First-principles data

Q: What does DFT-r2SCAN give for YNbNi$_2$Sn$_2$ intermetallic [Pmn2$_1$, orthorhombic]?
A: The calculated smallest valence-to-conduction band separation at the same k-point is 0.62 eV and the calculated fundamental gap including spin–orbit effects is 0.51 eV.

Q: What does r2SCAN+rVV10 give for niobium fluoride (Nb$_2$F$_{13}$) [P-1, triclinic]?
A: The elastic stiffness C11 is 24.7 GPa, the elastic stiffness C12 is 9.4 GPa, the elastic stiffness C13 is 4.6 GPa, the elastic stiffness C22 is 26.7 GPa, the elastic stiffness C23 is 8.6 GPa and the elastic stiffness C33 is 28.6 GPa.

Q: What does DFT-r2SCAN give for yttrium iridium phosphide (YIrP) [I4$_1$md, tetragonal]?
A: The average interband ε₂ between 800 and 2500 nm is 22.

Q: What does r2SCAN+rVV10 give for tantalum vanadium telluride (TaVTe$_3$) [C2/m, monoclinic]?
A: The 5p-projected electron count per Te site in the occupied bands is 4.2 and the centre of gravity of the occupied Te 5p states with respect to the Fermi energy is -3.33 eV.

Q: What does DFT-r2SCAN give for V$_3$Co$_3$Ga$_2$ intermetallic [Pn-3m, cubic]?
A: The distance between the nearest vanadium and cobalt atoms is 2.50 angstrom, the distance between the nearest vanadium and gallium atoms is 2.50 angstrom and the nearest-neighbour spacing d(V–V) is 2.50 angstrom.

Q: What does DFT-r2SCAN give for CeGdCu$_2$O$_2$S$_2$ [P4mm, tetragonal]?
A: The enthalpy of formation is -2.21 eV per atom.

Task: estimate the r2SCAN+rVV10 result for potassium zinc telluride (K$_2$ZnTe$_2$) [Ibam, orthorhombic].
Answer: 3p-projected electron count per K site in the occupied bands 6.0, centroid of the occupied K 3p PDOS (E$_{VBM}$ = 0) -13.67 eV, 3d-projected electron count per Zn site in the occupied bands 10, centroid of the occupied Zn 3d PDOS (E$_{VBM}$ = 0) -6.42 eV, 5s-projected electron count per Te site in the occupied bands 1.8 and centroid of the occupied Te 5s PDOS (E$_{VBM}$ = 0) -9.98 eV

Task: estimate the DFT-r2SCAN result for Ta$_3$WMo intermetallic [P-1, triclinic].
Answer: mean atomic volume 17.0 A^3/atom

Task: estimate the DFT-r2SCAN result for Fe$_3$Pd intermetallic [Fm-3m, cubic].
Answer: logarithmic derivative of the magnetic moment with respect to volume 0.35 and inverse volume compressibility 179 GPa

Q: What does DFT-r2SCAN give for PbPt2O4 [P-1]?
A: The distance between the nearest platinum and oxygen atoms is 1.98 angstrom and the distance between the nearest lead and oxygen atoms is 2.40 angstrom.

Q: What does r2SCAN+rVV10 give for cesium plutonium selenide (CsPuSe$_2$) [R-3m, rhombohedral]?
A: The m$_h$ (∥ ab) is 0.38 m_e and the m$_h$* (∥ c) is 4.8 m_e.

Q: What does DFT-r2SCAN give for Ca$_3$ScAl$_8$ intermetallic [R3m, rhombohedral]?
A: The average interband ε₂ between 800 and 2500 nm is 35.

Q: What does DFT-r2SCAN give for HfTi$_2$Ru$_3$ intermetallic [P4/mmm, tetragonal]?
A: The lightness in the CIE L*a*b* color space is 80, the CIELAB red-green coordinate a* is 2, the colour coordinate b* is -2 and the chroma C* is 3.

Task: estimate the DFT-r2SCAN result for orthorhombic Ce2PuN4 [#55].
Answer: site-resolved magnetic moment (Ce) 0.17 μB and site-resolved magnetic moment (Pu) 3.46 μB

Task: estimate the DFT-r2SCAN result for Ti$_5$Co$_4$Rh intermetallic [P4/mmm, tetragonal].
Answer: 3d-projected electron count per Ti site in the occupied bands 2.9, centre of gravity of the occupied Ti 3d states with respect to the Fermi energy -2.43 eV, 3d-projected electron count per Co site in the occupied bands 7.8, centre of gravity of the occupied Co 3d states with respect to the Fermi energy -2.71 eV, 4d-projected electron count per Rh site in the occupied bands 8.3 and centre of gravity of the occupied Rh 4d states with respect to the Fermi energy -3.66 eV

Task: estimate the DFT-HSE06 result for CsLiPb2Br6 [R3].
Answer: calculated smallest valence-to-conduction band separation at the same k-point 3.40 eV, calculated fundamental gap including spin–orbit effects 2.30 eV and calculated minimum vertical band gap in the presence of SOC 2.42 eV

Task: estimate the DFT-r2SCAN result for CrPt$_2$Zn intermetallic [I4/mmm, tetragonal].
Answer: unsigned quadrupole coupling constant (QCC) of Zn 4.20 MHz and maximum zinc nuclear quadrupole resonance (NQR) frequency 1.26 MHz

Task: estimate the r2SCAN shifted to the HSE06 gap result for FrBa2Nb3O10 [P4/mmm].
Answer: energy at which direct absorption first reaches 1 per micrometre 3.77 eV, calculated absorption onset relative to the band gap 1.02 eV, energy at which direct absorption first reaches 10 per micrometre 4.28 eV, direct contribution to the absorption coefficient at 589 nm 0.00 per μm and ideal solar cell efficiency for a 0.5 μm thick absorber with direct absorption only 0.2 %

Task: estimate the DFT-r2SCAN result for MgAg2Ga2 [R-3m].
Answer: V$_{zz}$(Ga) 3.41 ×10²¹ V/m², quadrupole asymmetry parameter for gallium 0.00, unsigned quadrupole coupling constant (QCC) of Ga 14.1 MHz and maximum gallium nuclear quadrupole resonance (NQR) frequency 7.05 MHz

Q: What does DFT-r2SCAN give for Pb$_2$TiO(AsO$_4$)$_2$ [P2$_1$/c, monoclinic]?
A: The effective mass of holes at an angle of 7° to [101] is 1.6 m_e, the hole mass along the b-axis is 3.2 m_e and the effective mass of holes at an angle of 3° to [10−1] is 7.6 m_e.

Task: estimate the DFT-r2SCAN result for BaLa$_2$Ru intermetallic [R3m, rhombohedral].
Answer: mean atomic volume 39.2 A^3/atom

Task: estimate the DFT-r2SCAN result for sodium rhenium fluoride (Na$_2$ReF$_7$) [C2/c, monoclinic].
Answer: magnetic moment per atom 0.00 μ_B/atom

Task: estimate the r2SCAN+rVV10 result for KHgPuSe3 [Cmcm].
Answer: distance between the nearest mercury and selenium atoms 2.59 angstrom, distance between the nearest plutonium and selenium atoms 2.95 angstrom and distance between the nearest potassium and selenium atoms 3.30 angstrom

Q: What does DFT-r2SCAN give for tetragonal ZrTi2AgN [#123]?
A: The interband imaginary permittivity ε″ at 3 eV is 11 and the interband imaginary permittivity ε″ at 5 eV is 6.0.